With DFT (r2SCAN), we obtain for CsLi$_2$Sb (space group R-3m, No. 166) a mean atomic volume of 32.5 A^3/atom.
Calculations on CsLi$_2$SbBr$_6$ (space group R-3, No. 148) with r²SCAN+D3(BJ) yield a m$_h$* (harmonic average over directions) of 2.974 m_e.
Calculations on Hg$_4$S$_3$Te (space group Amm2, No. 38) with PET-MAD-S 1.6 (machine-learned potential) yield an enthalpy of formation of -0.19 eV/atom.
With TM, we obtain for TiW$_4$ (space group R-3m, No. 166) (on the lattice of TiTa4) a density of states within about 0.2 eV of the Fermi energy of 0.623 states/eV per atom.
With SG4, we obtain for As2S2Se (space group R-3m) an effective mass of electrons of 0.17 m_e.
With DFT (r2SCAN), we obtain for Ga$_3$B$_2$Sb$_5$ (space group Imm2, No. 44) a computed minimum direct band gap of 0.336 eV.
Calculations on Ta2Se3 (space group P21/m) (-3% biaxial strain in the (010) plane) with hybrid DFT (HSE06) yield a lowest Γ-point phonon frequency excluding acoustic modes (imaginary reported as negative) of 79.01 1/cm.
Calculations on CaAgRhH6 (space group F-43m) (-1.5% uniaxial strain along [001]) with vdW-DF2 yield a mean atomic volume of 10.4 A^3/atom.
Calculations on Ag$_2$CaSnSe$_4$ (space group I-42m, No. 121) with HISS yield a computed minimum direct band gap of 2.039 eV and a m$_h$* (harmonic average over directions) of 0.449 m_e.
Calculations on MgCdPbZnSe4 (space group I-4) with HLE17 yield an effective mass of electrons of 0.48 m_e.
With DFT (PBEsol), we obtain for InGa$_5$BSb$_7$ (space group R3m, No. 160) a Hill shear modulus of 29.23 GPa, an E$_{Hill}$ of 74.06 GPa, an elastic stiffness constant C$_{11}$ of 91.99 GPa, an elastic stiffness constant C$_{12}$ of 34.66 GPa, an elastic stiffness constant C$_{13}$ of 28.25 GPa and an elastic stiffness constant C$_{33}$ of 111.4 GPa.
Calculations on Lu$_2$MnNi$_3$Ge$_4$ (space group C222, No. 21) with PBEsol+DMFT yield a computed energy gap of 0.00 eV.
Calculations on Zr$_3$Sn (space group Pm-3m, No. 221) with PBEsol+SOC (remark: without LO-TO splitting) yield a highest phonon wavenumber at q = 0 (without LO–TO splitting) of 187 1/cm.
With optPBE-vdW, we obtain for theta-MnN (space group I4/mmm) (+1.6% biaxial strain in the (001) plane) a mean atomic volume of 9.2 A^3/atom.
With DFT (PBEsol), we obtain for Hf$_3$Fe$_2$Ni (space group P4/mmm, No. 123) (+3% uniaxial strain along [100], other dimensions held) (remark: doubtful) a total energy per atom referenced to zero strain of 12.24 meV per atom.
With DFT (r2SCAN), we obtain for MnAl (space group Pm-3m, No. 221) (-0.8% biaxial strain in the (110) plane) (remark: doubtful) a total energy per atom referenced to zero strain of 1.771 meV per atom.